Computed values

## MgBeZn2O4 in I-42m, tetragonal
r2SCAN+rVV10 results
E_f: -2.26 eV per atom

## MgPdZn2 in I4/mmm, tetragonal
PET-MAD-S 1.6 (machine-learned potential) results
E_f: -0.43 eV per atom

## Ca2Sn2AsP in P4mm, tetragonal
PET-MAD-S 1.6 (machine-learned potential) results
E_f: -0.85 eV per atom

## Sc4SeTe5 in R-3m
rVV10 results
E_f: -1.22 eV per atom

## Cd2GeSiBi4 in I-4, tetragonal
r2SCAN+D3(BJ) results
remark: doubtful: it includes the strain energy of another functional's geometry
E_f: 0.21 eV per atom

## CsCdYF6 in P312
PET-MAD-S 1.6 (machine-learned potential) results
E_f: -3.45 eV per atom

## SnTi2S2Se4 in C2, monoclinic
r2SCAN+rVV10 results
E_f: -1.03 eV per atom

## VPtS3Te in P3m1, trigonal
hybrid DFT (HSE06) results
remark: doubtful: it includes the strain energy of another functional's geometry
E_f: -0.65 eV per atom

## Ga2AlBP4 in R3m
DFT (r2SCAN) results
E_f: -0.38 eV per atom

## ReSeTe in Pm
rVV10 results
E_f: 0.05 eV per atom

## TiCrSi4C6 in Pmm2
DFT (r2SCAN) results
E_f: -0.16 eV per atom

## Pd4Si in Cmmm
PET-OMat-S (machine-learned potential) results
E_f: -0.47 eV per atom